First-principles data

Formula & Space group & Theory & Calculated band gap [eV] \\
\hline
GdAl23GeSi5O48 & P1 & HSE & 5.95 \\
Au₂TaTi₂B₄ & P2₁/m, #11 & r²SCAN & 0.00 \\
CuLaTeSe & P3m1, #156 & DD-RSH-CAM with spin-orbit coupling & 1.72 \\
In₁₄PdGe₆S₂₈ & P1̄, #2 & r2SCANh & 1.19 \\
Os3As4S2 & P21/c & r²SCAN & 0.00 \\
SrLiP & P4/nmm, #129 & HSE & 1.53 \\
NaK₂SbO₄ & P2/c, #13 & HSE & 3.97 \\
ThBaS₃ & Pnma, #62 & HSE & 3.56 \\